Calculated properties

[r2SCAN] Y2(SO4)3 (R-3c): depth of the self-trapped hole's level = 2.69 eV, hole self-trapping energy = 1.061 eV
[r2SCAN] Y₂Ti₃O₉ (Pnma, no. 62): depth of the self-trapped hole's level = 1.63 eV, hole self-trapping energy = 0.673 eV
[r2SCAN] Li₁₃P₄N₁₀Br₃ (Fm-3m, no. 225): depth of the self-trapped hole's level = 1.55 eV, hole self-trapping energy = 0.51 eV
[r2SCAN] Ce₂ThO₆ (Immm, no. 71): depth of the self-trapped hole's level = 0.70 eV, hole self-trapping energy = 0.15 eV
[r2SCAN+rVV10] Ba3(PSe4)(PO4) (P-1): depth of the self-trapped hole's level = 0.72 eV, hole self-trapping energy = 0.039 eV
[r2SCAN] BaGa₂GeS₆ (P1, no. 1): depth of the self-trapped hole's level = 1.15 eV, hole self-trapping energy = 0.407 eV
[r2SCAN] ZnGaAlO4 (Imma): depth of the self-trapped hole's level = 1.28 eV, hole self-trapping energy = 0.312 eV
[r2SCAN] scheelite-type YVO₄: depth of the self-trapped hole's level = 1.10 eV, hole self-trapping energy = 0.305 eV
[r2SCAN] In₂SnO₅ (Cmcm, no. 63): depth of the self-trapped hole's level = 1.60 eV, hole self-trapping energy = 0.49 eV
[r2SCAN] SrSiO3 (P-1): depth of the self-trapped hole's level = 2.27 eV, hole self-trapping energy = 0.95 eV
[r2SCAN] ThTi₂O₆ (C2/m, no. 12): depth of the self-trapped hole's level = 1.79 eV, hole self-trapping energy = 0.611 eV
[r2SCAN] NbO(PO₄) (P4/nmm, no. 129): depth of the self-trapped hole's level = 1.48 eV, hole self-trapping energy = 0.419 eV
[r2SCAN] HfZr₃O₈ (P-1, no. 2): depth of the self-trapped hole's level = 1.12 eV, hole self-trapping energy = 0.34 eV, depth of the level of a hole self-trapped on O = 1.12 eV
[r2SCAN] KNa₂BN₂ (I4/mmm, no. 139): depth of the self-trapped hole's level = 1.36 eV, hole self-trapping energy = 0.417 eV
[r2SCAN] Na₃ZrTaSi₃O₁₂ (Cc, no. 9): depth of the self-trapped hole's level = 2.49 eV, hole self-trapping energy = 0.943 eV
[r2SCAN] InAl₂N₃ (Cmc2₁, no. 36): depth of the self-trapped hole's level = 0.64 eV, hole self-trapping energy = 0.035 eV